Calculated properties

monoclinic CuFHO (space group #7); r²SCAN+rVV10; net magnetic moment: 0.00 μB/atom
HgAs2O6 (space group P-31m); DFT-HSE06; net magnetic moment: 0.00 μB/atom
LiCoFeF6 (space group P321); r²SCAN+U; net magnetic moment: 0.67 μB/atom
trigonal Mg₂PbSe₃ (space group #164); r²SCAN+rVV10; net magnetic moment: 0.00 μB/atom
tetragonal Ga₂Pa (space group #141); DFT-r2SCAN (remark: the magnetic order is undecided); net magnetic moment: 0.00 μB/atom
trigonal ordered CuTe₀.₅S₁.₅ (space group #157); r²SCAN+rVV10; net magnetic moment: 0.00 μB/atom
tetragonal Ca₂Ge₃Ru₄Zn (space group #139); DFT-r2SCAN; net magnetic moment: 0.00 μB/atom
orthorhombic Cl₃LiV (space group #63); DFT-PBE; net magnetic moment: 0.00 μB/atom
hexagonal AlGdNi (space group #189); DFT-r2SCAN; net magnetic moment: 2.45 μB/atom
triclinic GaKO₅Te (space group #2); DFT-r2SCAN; net magnetic moment: 0.00 μB/atom
NiFeF5 (space group P-1); DFT-r2SCAN; net magnetic moment: 0.43 μB/atom
trigonal ILaMgO₆ (space group #149); DFT-PBE; net magnetic moment: 0.00 μB/atom
rhombohedral Ni₂O₃ (space group #148); r²SCANh; net magnetic moment: 0.00 μB/atom
rhombohedral C₃FeKN₃ (space group #160); DFT-r2SCAN; net magnetic moment: 0.00 μB/atom
trigonal NbS₆Ta₂ (space group #162); r²SCAN+rVV10; net magnetic moment: 0.00 μB/atom
triclinic CsHO₃Te (space group #1); r²SCANh; net magnetic moment: 0.00 μB/atom
GdBiO2Br2 (space group P4mm); r²SCAN+rVV10; net magnetic moment: 0.00 μB/atom
Cs4Ag3InTe4Cl2 (space group C222); DFT-r2SCAN; net magnetic moment: 0.00 μB/atom
tetragonal B₂BeCrV (space group #136); DFT-r2SCAN; net magnetic moment: 0.47 μB/atom
orthorhombic Ba₄I₅Sb (space group #65); r²SCAN+rVV10; net magnetic moment: 0.00 μB/atom
orthorhombic MnRb₂S₂ (space group #72); DFT-r2SCAN; net magnetic moment: 0.00 μB/atom
monoclinic NiO₄RbSn (space group #12); DFT-r2SCAN; net magnetic moment: 0.00 μB/atom
monoclinic ordered UO₂Br₀.₅Cl₁.₅ (space group #12); r²SCAN+U; net magnetic moment: 0.00 μB/atom
tetragonal Cs₂F₆HeSi (space group #139); r²SCAN0; net magnetic moment: 0.00 μB/atom
rhombohedral CoCrO₃ (space group #148); DFT-PBE; net magnetic moment: 0.00 μB/atom
tetragonal Cs₂Cu₂F₉ (space group #123); DFT-r2SCAN; net magnetic moment: 0.08 μB/atom
monoclinic ClGdI₂ (space group #12); r²SCAN+rVV10; net magnetic moment: 0.00 μB/atom
Fe4Co3 (space group R-3m); DFT-r2SCAN; net magnetic moment: 2.39 μB/atom
cubic AgCa₂Li (space group #225); DFT-r2SCAN; net magnetic moment: 0.00 μB/atom
tetragonal NbSiZr (space group #129); DFT-r2SCAN; net magnetic moment: 0.00 μB/atom
rhombohedral Be₄C₃Ta (space group #166); DFT-r2SCAN; net magnetic moment: 0.00 μB/atom
monoclinic BiInS₄Tl₂ (space group #15); r²SCAN+rVV10; net magnetic moment: 0.00 μB/atom